{"compound": "Ir3Pd", "space_group": "Pm-3m", "method": "MACE-MPA-0 (machine-learned potential)", "volume [Å³/atom]": 14.5}
{"compound": "Hg₂CdTe₃", "space_group": "P3m1, no. 156", "system": "neutral Cd on the Te site (Cd_Te) (next to 4 Hg), 24-atom cell, from the pure elements", "method": "revPBE", "remark": "doubtful: it includes the strain energy of another functional's geometry", "formation energy [eV]": 2.31}
{"compound": "(010) ZnBeSTe surface", "space_group": "Cm, no. 8", "system": "3.9 Å film", "method": "DFT (LDA)", "computed smallest direct gap [eV]": 3.377}
{"compound": "α-Si3N4", "space_group": "P31c", "system": "neutral N vacancy (site 1 of 4), 28-atom cell", "method": "PBE+D4", "net spin moment of the cell [μB]": 1, "largest spin moment on one atom [μB]": 0.492}
{"compound": "Sb4Se3S3", "system": "sheet", "method": "DFT (LDA)", "mean distance to the nearest neighbour [Å]": 2.595, "height between the outermost atoms [Å]": 10.62, "lattice constant a [Å]": 3.874, "lattice constant b [Å]": 10.90, "mean distance from S to its 2 nearest neighbours [Å]": 2.611}
{"compound": "Mo₂W₂S₅Se₃", "space_group": "Cm, no. 8", "system": "isolated sheet, 1 layer", "method": "HSE06@PBE", "computed smallest direct gap [eV]": 2.217}
{"compound": "Rb3CsCl3I", "space_group": "Pm-3m", "system": "Te substituting for I, 1 in 4", "method": "RPBE", "computed widest gap near the Fermi level [eV]": 3.784, "computed gap between filled and empty levels [eV]": 0.000}
{"compound": "Sn2GeSi", "space_group": "R3m", "system": "(11-20) surface, 4.2 Å film, hydrogen-capped", "method": "DFT (LDA)", "computed smallest direct gap [eV]": 1.787}
{"compound": "(010) ordered NbAs₀.₅P₀.₅ surface", "space_group": "Imm2, no. 44", "system": "5.1 Å film", "method": "DFT-PBE", "density of states within about 0.2 eV of the Fermi level [states/eV per atom]": 0.940}
{"compound": "(010) GaAlIn₃As₅ surface", "space_group": "Cm, no. 8", "system": "6.3 Å film", "method": "DFT-PBE", "remark": "doubtful: it includes the strain energy of another functional's geometry", "surface energy [J/m2]": 0.53}
{"compound": "(010) ordered Cd₀.₇₅Zn₀.₂₅Se surface", "space_group": "Cm, no. 8", "system": "8.4 Å film", "method": "DFT-PBEsol", "surface energy [J/m2]": 0.29}
{"compound": "Si₂GeO₆", "space_group": "C222, no. 21", "method": "DFT-PBEsol", "density [g/cm³]": 2.830, "mean distance to the nearest neighbour [Å]": 1.630, "lattice constant a [Å]": 5.143, "lattice constant b [Å]": 9.048, "lattice constant c [Å]": 5.670, "mean distance from Si to its 4 nearest neighbours [Å]": 1.618}
{"compound": "ordered Hf₀.₅Zr₀.₅S₂", "space_group": "P-3m1, no. 164", "system": "under +1.5% of biaxial strain in the (0001) plane", "method": "PBE+D3(BJ)", "lattice constant a [Å]": 3.670, "lattice constant c [Å]": 11.39}
{"compound": "(010) Zr₄CN surface", "space_group": "Cmmm, no. 65", "system": "15.3 Å film", "method": "DFT-PBE", "work function [eV]": 3.09}
{"compound": "Ni3Pt5GeSi7", "space_group": "Pm", "method": "DFT-PBEsol", "remark": "doubtful: it includes the strain energy of another functional's geometry", "formation energy [eV/atom]": -0.63}
{"compound": "Ni₂MgO₄", "space_group": "I4₁/a, no. 88", "method": "r2SCAN0", "magnetic moment [μB/atom]": 0.29}